First-principles data

- alpha-quartz GeO2 in P3121, Hf on Ge's site next to Si on Ge's site, charge 0, C1 symmetry, local vibrational mode: the 2nd highest of 9, mainly a stretch of O-Si: HSE06 at r²SCAN's lattice (remark: its lab check passed, but had no case like this; may lie within the host's longitudinal optical band) harmonic vibrational frequency 1043 cm⁻¹
- near-interface N-Ga3 dangling bond for Si3N4 on GaN(1-100), 0.8 Å into the GaN from interface 1: hybrid DFT (HSE06) (remark: one site in one model; the carrier is trapped on other atoms nearby; this method failed its lab check on Si and SiC) ε(0/-1) − E$_{VBM}$, a-Si$_{3}$N$_{4}$ 0.92 eV, thermodynamic transition level (0/-1), energy below the conduction band minimum of amorphous Si$_{3}$N$_{4}$ 3.53 eV
- tetragonal Al$_{3}$Ru$_{2}$ in I4/mmm, free-standing 0.87 nm thick (110) film, at 300 K, for charge transport in the [1-10] direction in a slab of 4 atomic planes: PBEsol on rescaled r²SCAN geometries (remark: not checked against measurements) width-normalized ballistic conductance at ΔE$_{F}$ = -0.2 eV 7.76 G₀/nm, width-normalized ballistic conductance at ΔE$_{F}$ = -0.1 eV 6.81 G₀/nm, width-normalized ballistic conductance at ΔE$_{F}$ = +0.1 eV 5.46 G₀/nm, width-normalized ballistic conductance at ΔE$_{F}$ = +0.2 eV 4.74 G₀/nm
- tetragonal AlInP$_{2}$ in P-4m2, Sn on the Al site: hybrid DFT (HSE06) (remark: a lower state may be missing; a charge may not be stable; a further charge may be stable; this method missed its lab check) q$_{min}$ (lowest stable charge state) -1 e
- wurtzite Al0.75Sc0.25N with Ca on 8.33% of the cation sites and Ti on 8.33% of the cation sites, stress-free, one quasi-random Al28Sc12Ti4Ca4N48 cell, uniform polarization reversal through the layered hexagonal structure: DFT-PBEsol (remark: not checked against measurements) switching barrier E$_{b}$ 55.8 meV per formula unit, energy of the switched state relative to the initial state, with the dopant sites unchanged 17.2 meV per formula unit, spontaneous polarization P$_{s}$ (half the switched charge along c) 104.1 μC cm⁻²
- Al3Hf in I4/mmm, free-standing 0.94 nm thick (112) film, D022 structure, 4 atomic layers, 300 K, current along [1-10]: PBEsol on rescaled r²SCAN geometries (remark: not checked against measurements) Sharvin conductance per unit width 4.30 G₀/nm, ballistic conductance per unit area 0.355 ×10¹⁵ S/m², per-area ballistic conductance ratio (G/A)/(G/A)_bulk 0.768, electrical conductivity normalized to the bulk value for the same constant relaxation time 0.385
- C on O's site near the interface of amorphous SiO2 on β-Ga2O3(-201), β-Ga$_{2}$O$_{3}$, 3.2 Å from interface 1: TASK (remark: one site in one model; a metastable level in HSE06; includes a wider rearrangement of the stack; the same calculation in HSE06 missed its lab check) (+3/+2) defect level above E$_{V}$ of β-Ga$_{2}$O$_{3}$ 1.16 eV, (+2/+1) defect level above E$_{V}$ of β-Ga$_{2}$O$_{3}$ 2.41 eV
- amorphous form of In$_{2}$O$_{3}$, O atom (bonded to 4 In; to 3 In without the defect; 2.72 Å from the defect) at an O vacancy with one H 3.3 Å away (charge -1; as H on metal; the missing O was bonded to 3 In; the metals nearest to the vacant site are In at 1.4 Å, In at 1.9 Å, In at 2.3 Å, In at 3.1 Å and In at 3.8 Å): LAK on r²SCAN geometries (remark: such values missed their lab check; a learned potential made the glass; metals trap two of the electrons, and in HSE06 such forms are almost never as stable as charge +1) ¹⁷O NMR quadrupolar coupling parameter C_Q 3.49 MHz
- anatase (TiO$_{2}$), vanadium on the Ti site, charge -1, spin 1, about C2v symmetry, nucleus: O with 2 Ti at 1.88 to 1.89 Å and 1 V at 2.07 Å, 2.07 Å from the atom with the most spin: DD-PBE0 on HSE06 geometries isotropic ¹⁷O HFCC 1.26 MHz, electron–nuclear dipolar coupling constant T for ¹⁷O (A∥ = A$_{iso}$ + 2T) -1.29 MHz, ¹⁷O quadrupolar coupling constant C$_{Q}$ 1.58 MHz, Voronoi spin population of the atom 0.013 electrons
- the reaction PFO* → PO* + F* on Rh(100): optB88-vdW//rev-vdW-DF2 (remark: not checked against measurements) ΔE$_{rxn}$ (species adsorbed separately) 0.05 eV
- CdTe, B on the Cd site: r²SCAN+rVV10 with HSE06 band edges + a hydrogenic model with r²SCAN's band mass (remark: spin-orbit coupling matters here, and is left out; this method missed its lab check) (1+/0) donor level above the valence band 1.56 eV, (1+/0) donor level below the conduction band 0.01 eV
- amorphous In-Zn-O with In:Zn = 1:2, Zn atom (bonded to 4 O; 2.67 Å from the defect) at interstitial H (charge +1; as a hydroxyl; nearest metals Zn at 2.5 Å, Zn at 2.6 Å, Zn at 2.6 Å, Zn at 2.7 Å and Zn at 2.9 Å): DFT (r2SCAN) (remark: such values missed their lab check; a learned potential made the glass) QCC C_Q for Zn-67 19.1 MHz, EFG asymmetry parameter η 0.77
- amorphous SiOCN with 11% H (modelled as Si40O40N18C10H14), reaction Si-N + CH3OH → Si-OCH3 + H-N of one molecule with one Si-N bond, at one 1.72 Å bond picked for a low transition state, with the attacked Si bonded to 1 O and 3 N, and the leaving N to 1 H and 2 Si at angles of 116° and 116° to the bond, in the product: r²SCAN+rVV10 (remark: the glass is a bond-switching model; the attacked bond doesn't fully break) distance between the attacked Si and the leaving N 1.93 Å, Si–O distance (attacked atom to the molecule's O) 1.71 Å, distance d(O–H) between the molecule's O and the H being transferred 2.09 Å, distance between the leaving N and the transferred H 1.03 Å
- a-InGaZnO (In:Ga:Zn = 2:3:1), O atom (bonded to 1 In and 2 Ga; 3.34 Å from the defect) at interstitial H (charge -1; as H on metal; nearest metals In at 1.7 Å, Zn at 2.7 Å, Zn at 2.9 Å, Ga at 3.3 Å and Ga at 3.8 Å): HSE06 on r²SCAN geometries (remark: such values missed their lab check; a learned potential made the glass; usually not the lowest form at this charge; includes a lasting rearrangement of the glass) ¹⁷O NMR quadrupolar coupling parameter C_Q 4.21 MHz
- O vacancy near the interface of a-Al$_{2}$O$_{3}$ on ML MoS$_{2}$, 3-coordinated site (all Al) in amorphous Al$_{2}$O$_{3}$, 2.1 Å away from interface 1: HSE06+D3(BJ) (remark: one site in one model; one charge is only metastable; a nearby site is lower; a lower state of another sort isn't counted; includes a wider rearrangement of the stack; not converged with the cell's size; an unsure charge correction; a lower structure may be missing; this method missed its lab check; includes rebonding) configuration-coordinate difference ΔQ between the +2 and 0 charge states 21.3 amu^½ Å
- GaN, complex formed by Ca on the Ga site and interstitial F, most favourable atomic arrangement for each defect charge: DFT (r2SCAN) (remark: not checked against measurements) (1-/2-) double acceptor level above the valence band 0.91 eV, rate of change with pressure of E$_{T}$ − E$_{V}$ for the (-1/-2) level 8 meV/GPa, pressure dependence of the (-1/-2) level depth below E$_{C}$, d(E$_{C}$ − E$_{T}$)/dP 28 meV/GPa
- interstitial H near the interface of orthorhombic HfO2(100) on amorphous SiO2, 4.0 Å into the orthorhombic HfO2 from interface 2, bonded to 1 O at charge +1, bonded to 3 Hf at charge -2: hybrid DFT (HSE06) (remark: one site in one model; this method missed its lab check; includes rebonding) configuration-coordinate difference ΔQ between the +1 and -1 charge states 8.5 amu^½ Å
- Li at an Ta site in a-Ru$_{37}$Ta$_{37}$N$_{26}$, averaged over sites: DFT (r2SCAN) (remark: not checked against measurements; a learned potential made the glass; only 2 sites gave a value; sites were chosen for an easy hop of the host's atom) binding energy to a neighboring Ta vacancy (positive = attractive) -0.24 eV
- hydroxylated m-HfO$_{2}$(-111), OH_t = 2.3 nm⁻² and OH_br = 2.3 nm⁻² (t = terminal, br = bridging), reaction O-H* + W(NtBu)2(NMe2)2 → O-W(NtBu)2(NMe2)* + HNMe2 (first ligand exchange), in-plane supercell area 1.31 nm²: rev-vdW-DF2//r²SCAN+rVV10 (remark: r2SCAN+rVV10 missed its lab check on barriers; a lower path may exist; the path ends above the lowest product, and the step's own rise may be far lower) effective energy barrier including the desorption step (largest climb from any state to any later state) 0.90 eV
- hydroxylated rutile SnO2(110), with 4.7 terminal OH and 4.7 bridging OH per nm², reaction O-H* + InEt3 → O-InEt2* + C2H6 (first ligand exchange), 1.29 nm² cell: transition-state theory on HSE06-D3(BJ)//r²SCAN+rVV10 (remark: r2SCAN+rVV10 missed its lab check on barriers; a lower path may exist; charge probably enters the slab's conduction band, so it's sensitive to the k-mesh and method; other bonds change too; sensitive to the slab's thickness) base-10 logarithm of the rate constant (s⁻¹) at 100 °C, with the adsorbed state as the initial state 10.0, base-10 logarithm of the rate constant (s⁻¹) at 200 °C, with the adsorbed state as the initial state 10.6, base-10 logarithm of the rate constant (s⁻¹) at 300 °C, with the adsorbed state as the initial state 11.0, base-10 logarithm of the rate constant (s⁻¹) at 400 °C, with the adsorbed state as the initial state 11.2
- ZrHfO$_{4}$ in Pc, complex formed by Al on the Hf site and Ta on the Hf site, 0 charge state, polar o-phase, Hf and Zr ordered on alternate (001) planes: DFT (r2SCAN) (remark: such values missed their lab check, which had only other elements) initial-state chemical shift of the zirconium 3d binding energy for one atom 4.5 Å from the centre of the defect, referenced to the perfect lattice -0.08 eV, initial-state chemical shift of the zirconium 3d binding energy for one atom 5.0 Å from the centre of the defect, referenced to the perfect lattice 0.15 eV
- HF-induced Si–Si bond scission in the silicon model cluster SiH$_{2}$(SiH$_{3}$)–SiH$_{3}$ in the aqueous phase, microsolvated with 1 extra H2O, 1 mol·L⁻¹ etchant, associative (via adduct): r²SCAN-D4/SMD//B3LYP-D4 (remark: this method missed its lab check) effective activation Gibbs energy at 25 °C (maximum rise above the lowest preceding minimum, reactants included) 149.6 kJ/mol, base-10 logarithm of the per-bond Eyring rate in s⁻¹ at 25 °C and an etchant concentration of 1 mol L⁻¹ -13.4
- pre-reaction complex of the gas-phase protolysis AlF$_{3}$ + CH$_{3}$SH → Al(CH$_{3}$S)F$_{2}$ + HF, spin multiplicity 1: PW6B95-D3(BJ)//ωB97X-D3(BJ) (remark: not checked against measurements) 298 K enthalpy referenced to the isolated reactants -106.3 kJ/mol
- rock salt-type GaN:Be,Si (12.5% Be, 12.5% Si, relative to all cations), fully relaxed Ga$_{36}$Be$_{6}$Si$_{6}$N$_{48}$ supercell, one special quasi-random structure: DFT (LDA) (remark: the same calculation in r2SCAN+rVV10 missed its lab check) total energy difference with respect to the wurtzite phase 834.6 meV per formula unit